1. La2O6RhY (space group #4): DFT (r2SCAN) density 6.79 g/cm³, energy above competing phases 32 meV/atom, cohesive energy 6.50 eV/atom
2. BaLaO2 (space group #164): DFT (r2SCAN) density 5.84 g/cm³, energy above competing phases 49 meV/atom, cohesive energy 5.87 eV/atom, states at Fermi level 0.14 per eV per atom
3. Cu2Sn2O5 (space group P4/mmm): r2SCAN+rVV10 density 5.64 g/cm³, energy above competing phases 327 meV/atom, cohesive energy 4.42 eV/atom, states at Fermi level 0.08 per eV per atom
4. Te3YZr2 (space group #187): r2SCAN+rVV10 density 7.07 g/cm³, energy above competing phases 55 meV/atom, cohesive energy 5.18 eV/atom, states at Fermi level 0.38 per eV per atom
5. O31PdTe15 (space group #1): HSE06+D3 density 6.23 g/cm³, energy above competing phases 30 meV/atom
6. Se5Ti2 (space group #1): r2SCAN+rVV10 density 4.92 g/cm³, energy above competing phases 15 meV/atom, cohesive energy 4.44 eV/atom, states at Fermi level 0.10 per eV per atom
7. MnScCrTe4 (space group Imma): r2SCAN+rVV10 density 5.46 g/cm³, energy above competing phases 39 meV/atom, cohesive energy 3.87 eV/atom
8. CrGaMoTe4 (space group #8): r2SCAN+rVV10 density 6.65 g/cm³, energy above competing phases 73 meV/atom, cohesive energy 3.57 eV/atom, states at Fermi level 0.26 per eV per atom
9. BaCo2O5Ru (space group #1): r2SCAN+U density 6.17 g/cm³, energy above competing phases 59 meV/atom
10. PdF2-type CoF2: r2SCAN+U density 4.99 g/cm³, energy above competing phases 25 meV/atom; vs measured: CoF2 (P42/mnm): density = 4.46 g/cm³ (298 K)
11. Li2MnSn3O8 (space group R-3m): r2SCAN+U density 5.30 g/cm³, energy above competing phases 28 meV/atom
12. BiF5Sn (space group #31): r2SCAN+rVV10 density 6.78 g/cm³, energy above competing phases 13 meV/atom, cohesive energy 4.05 eV/atom